At the DD-RSH-CAM level, Nb on Mg's site in MgNb2O6 (Pbcn) shows an emission width at 300 K (hole capture at charge +2) of 0.73 eV.
At the r²SCAN with HSE06 band edges level, a hafnium-for-tantalum substitution (Hf_Ta) in monoclinic rubidium tantalate (site 4h at 0 0.19 0.5) shows an emission width at 300 K (electron capture at charge 0) of 0.77 eV.
At the r²SCAN with HSE06 band edges level, a vacant oxygen site (Va_O) in LiHo3Ge2O8F2 (C2/c) (site 8f at 0.23 0.41 0.67) (remark: further charges may be stable) shows an emission width at 300 K (hole capture at charge +1) of 0.87 eV.
At the r²SCAN with HSE06 band edges level, an yttrium-for-strontium substitution (Y_Sr) in strontium selenite (P21/m) shows an emission width at 300 K (hole capture at charge 0) of 0.86 eV.